Calculated properties

Crystal & Case & Functional & Remark & Result \\
\hline
Cu5 cluster adsorbed on the bare theta-TaN(0001) surface with Ta termination & lowest form found, unreacted with the surface & RPBE & the same calculation in r2SCAN+rVV10 missed its lab check; a larger cell may hold a lower, longer shape & average adatom–adatom binding energy per atom of the cluster, isolated-adatom reference (positive = attractive) 0.11 eV; energy required to detach a single atom from the cluster onto the bare surface as an isolated adatom 0.18 eV; ΔE per atom relative to bulk metal -0.37 eV; energy released per atom on forming the adsorbed cluster from free gas-phase atoms (positive if exothermic) 3.41 eV; energy cost of dividing into two surface-bound clusters with 3 and 2 atoms 0.29 eV \\
6-atom tungsten nucleus on the clean TiN(100) surface & lowest form found, unreacted with the surface & RPBE & the same calculation in r2SCAN+rVV10 missed its lab check; a larger cell may hold a lower, longer shape & average adatom–adatom binding energy per atom of the cluster, isolated-adatom reference (positive = attractive) 2.60 eV; ΔE per atom relative to bulk metal 2.28 eV; energy released per atom on forming the adsorbed cluster from free gas-phase atoms (positive if exothermic) 5.38 eV; energy cost of dividing into two surface-bound clusters with 4 and 2 atoms 3.41 eV; energy cost of dividing into two surface-bound clusters with 3 and 3 atoms 5.07 eV \\
2-atom Pt nucleus on a Mo(110) substrate & lowest form found, unreacted with the surface & GGA-PBEsol & the same calculation in r2SCAN+rVV10 missed its lab check & average adatom–adatom binding energy per atom of the cluster, isolated-adatom reference (positive = attractive) 0.06 eV; energy required to detach a single atom from the cluster onto the bare surface as an isolated adatom 0.12 eV; ΔE per atom relative to bulk metal -0.54 eV \\
3-atom ruthenium nucleus on the clean IrO$_{2}$(110) surface & lowest form found, unreacted with the surface & RPBE & the same calculation in r2SCAN+rVV10 missed its lab check; may include a change of the surface itself; the thin slab distorts & average adatom–adatom binding energy per atom of the cluster, isolated-adatom reference (positive = attractive) 0.86 eV; energy required to detach a single atom from the cluster onto the bare surface as an isolated adatom 0.76 eV \\